BeZr6Cl12 (R-3) was studied in DFT-HSE06, where its calculated smallest direct band-gap energy E_g,dir equals 1.66 eV.

Within DFT-r2SCAN, FeGe2S5 (C2221) is found to have a calculated smallest direct band-gap energy E_g,dir of 0.83 eV.

Within DFT-HSE06, Rb2GeBr6 (P-3m1) is found to have a calculated smallest direct band-gap energy E_g,dir of 1.75 eV.

Within DFT-HSE06, KCuS (P4/nmm) is found to have a calculated smallest direct band-gap energy E_g,dir of 1.71 eV.

Within DFT-HSE06, SiH3Br (silyl bromide) (Cmc21) is found to have a calculated smallest direct band-gap energy E_g,dir of 6.04 eV.

Within DFT-HSE06, LaMgSnI (P-3m1) is found to have a calculated smallest direct band-gap energy E_g,dir of 1.35 eV.

Within r²SCAN+rVV10, NiSnO2(OH)2 (P21/c) is found to have a calculated smallest direct band-gap energy E_g,dir of 2.07 eV.

Sc2Se3 (scandium sesquiselenide) (Fddd) was studied in DFT-HSE06, where its calculated smallest direct band-gap energy E_g,dir equals 1.39 eV. When it is measured, the band gap is 2.13 eV.

Within r²SCAN+U, LiGdTi2O6 (Pmn21) is found to have a calculated smallest direct band-gap energy E_g,dir of 3.47 eV.

Within DFT-HSE06, RbKO (P4/nmm) is found to have a calculated smallest direct band-gap energy E_g,dir of 3.38 eV.

Within DFT-HSE06, RbFePdF6 (F-43m) is found to have a calculated smallest direct band-gap energy E_g,dir of 4.15 eV and a crystal density of 4.28 g/cm³.

Within DFT-HSE06, K4HgO3 (C2/m) is found to have a calculated smallest direct band-gap energy E_g,dir of 2.42 eV.

NaBa2ThAs3 (Cc) was studied in r²SCAN+rVV10, where its calculated smallest direct band-gap energy E_g,dir equals 1.10 eV.

AgInTe2 (silver indium ditelluride) (Pmc21) was studied in DFT-HSE06, where its calculated smallest direct band-gap energy E_g,dir equals 0.78 eV. In experiments on AgInTe2 (I-42d), the smallest direct gap is 1.12 eV (300 K, absorption).

KAu2As (I41/amd) was studied in HSEsol, where its calculated smallest direct band-gap energy E_g,dir equals 0.99 eV, its crystal density equals 6.54 g/cm³ and its energy above the lowest-energy combination of other phases equals 68 meV/atom.

Within r²SCAN+rVV10, CaMn2As2 (P-3m1) is found to have a calculated smallest direct band-gap energy E_g,dir of 1.19 eV.